Simulation summary

Compound; Symmetry; Case; Method; Remark; Result
bare W(110); -; Si atom (bonded to 4 Cl) of intact adsorbed SiCl4, coverage 0.88 per nm²; r2SCAN ΔSCF on r2SCAN+rVV10 geometries; "its lab check passed, but had no case like this; at best metastable, as a reacted form is lower"; E_B(Si 2p3/2) (E_F = 0, calibrated to one experimental line) 103.29 eV
AlRh; Pm-3m; bound P–vacancy pair, with the vacancy on the Rh site,; DFT (r2SCAN); "not checked against measurements; the small cell strains the interstitial, raising its energy"; "base-10 logarithm of the number of vacancies per host atom needed to bind half of the phosphorus atoms at 100 °C -54.5; base-10 logarithm of the number of vacancies per host atom needed to bind half of the phosphorus atoms at 400 °C -30.3; base-10 logarithm of the number of vacancies per host atom needed to bind half of the phosphorus atoms at 800 °C -19.1"
(0001)-oriented β-Si3N4 with surface concentrations of 6.0 × 10¹⁴ NH2/cm² and 6.0 × 10¹⁴ NH/cm²; -; "surface N atom (bonded to H and Si, and to Si of the adsorbate; donating an H bond to N; 0.1 Å above the adsorbate-free surface's top heavy atom) beside the adsorbed product of the step N-SiH(NMe2)2* + H → N-Si(NMe2)2* + H2 (earlier: SiH(NMe2)3 binds at N-H and loses NMe2 as HNMe2), 0.67 nm⁻² coverage"; r2SCAN ΔSCF on r2SCAN+rVV10 geometries; "its lab check passed, but had no case like this; the product may have lower forms"; "N 1s core ionization energy (relative to the vacuum level of the surface with no adsorbate, calibrated using one experimental peak) 401.35 eV; binding energy offset of the nitrogen 1s photoemission peak from the substrate's own peak 0.93 eV; ΔBE_initial(N 1s) vs. substrate peak 0.64 eV; N 1s core-level shift from the substrate line (final-state part only) 0.29 eV"
clean Nb(110) surface after uptake of 6.5 F atoms/nm²; -; removal of one surface atom as NbF3(g), lateral cell area of 0.92 nm²; r2SCAN+rVV10; "not checked against measurements; an upper bound"; E_rem, lowest value among the sites found, any ligands sourced from the surface 8.00 eV
Os; P6_3/mmc; Nb_{Os} defect; optB86b-vdW on r2SCAN geometries; not checked against measurements; dissolution energy of Nb, referenced to bulk Nb -0.58 eV
orthorhombic Hf0.5Zr0.5O2 between TiN(111) electrodes; -; "O atom (bonded to 2 Zr at 1.99 to 2.15 Å and 1 Ti at 2.09 Å; 3.0 Å from the defect's centre; 1.9 Å into the orthorhombic Hf0.5Zr0.5O2 from the electrode's outer plane that the polarization points towards) at interstitial H (1.8 Å into the orthorhombic Hf0.5Zr0.5O2 from the electrode's outer plane that the polarization points towards) in a stack"; PBEsol ΔSCF on r2SCAN geometries; "atoms' shifts narrowly missed their lab check; one small model of the interface; the stack's own moments are left out; the shift's zero is unsure by a few tenths of an eV"; "O 1s core-level shift from the average 3–5.5 Å-from-metal line of undefected orthorhombic Hf0.5Zr0.5O2 -0.87 eV; initial-state part of the O 1s shift (relative to the mean line 3 to 5.5 Å from the metal in the orthorhombic Hf0.5Zr0.5O2 without the defect) -0.29 eV; final-state (screening) part of the O 1s shift (relative to the mean line 3 to 5.5 Å from the metal in the orthorhombic Hf0.5Zr0.5O2 without the defect) -0.58 eV"
diffusion of subsurface C toward the Sc-terminated ScSi(010) surface; -; axes c < a < b, 1.7 C atoms/nm², from its most stable site 2.15 to 4.3 Å deep to that up to 2.15 Å deep; RPBE + harmonic transition-state theory on rescaled rev-vdW-DF2 geometries and vibrations; "not checked against measurements; run without spin, though it may be magnetic"; "log₁₀(k/s⁻¹) at 200 °C -3.0; log₁₀(k/s⁻¹) at 300 °C -0.2; log₁₀(k/s⁻¹) at 400 °C 1.8"
amorphous Ga-Zn oxide (Ga:Zn = 5:1); -; "O atom (bonded to 3 Ga and 1 Zn; 2.51 Å from the defect) at an O vacancy (charge 0; the missing O was bonded to 3 Ga and 1 Zn; nearest metals Ga at 1.6 Å, Ga at 1.8 Å, Ga at 2.1 Å, Zn at 2.7 Å and Ga at 3.5 Å)"; DFT (r2SCAN); "not checked against measurements; a learned potential made the glass; with the core hole its sign may differ"; "initial-state O 1s binding energy relative to the average for oxygen in the defect-free film 0.44 eV; initial-state ΔBE(O 1s) vs. the same atom without the defect -0.01 eV"
non-crystalline In-Zn oxide of metal composition In:Zn = 1:1; -; "Zn atom (neighbours O at 1.92, 1.96 and 1.97 Å; H at 1.73 Å; nearest metal Zn at 2.86 Å; 1.73 Å from the defect) at interstitial H (charge -1; as H on metal; nearest metals Zn at 1.7 Å, In at 1.9 Å, Zn at 2.9 Å, Zn at 3.3 Å and Zn at 3.4 Å)"; HSE06 ΔSCF on r2SCAN geometries; "not checked against measurements; a learned potential made the glass; usually not the lowest form at this charge; includes a lasting rearrangement of the glass; without the cell's charged background, about 0.2 eV higher per unit of positive charge"; Zn 2p binding energy relative to the average for zinc in the defect-free film 0.19 eV
TaN; P-62m; vacancy-mediated migration of Ge, on the Ta sublattice, in a pair with one Ta vacancy; RPBE on r2SCAN geometries; "the same calculation in r2SCAN missed its lab check; may not be converged with the cell's size; a structure wasn't relaxed in its final electronic state"; E_a for diffusion at constant c_v 4.01 eV
non-crystalline In-Ga oxide of metal composition In:Ga = 1:5; -; "O atom (bonded to 4 Ga; 3.89 Å from the defect) at interstitial H (charge -1; as H on metal; nearest metals Ga at 1.6 Å, Ga at 1.7 Å, Ga at 2.7 Å, Ga at 3.1 Å and Ga at 3.1 Å)"; LAK on r2SCAN geometries; "such values missed their lab check; a learned potential made the glass; usually not the lowest form at this charge; the sign means little, as η is near 1"; electric quadrupole coupling constant C_Q of the O-17 nucleus -3.00 MHz
NbSi2; P6222; Na migration by the interstitial mechanism; optB86b-vdW on r2SCAN geometries; not checked against measurements; "activation energy for migration in the [001] direction 0.64 eV; migration barrier in all three dimensions 1.37 eV; formation energy of the highest transition state for Na migration, referenced to bulk Na 6.52 eV"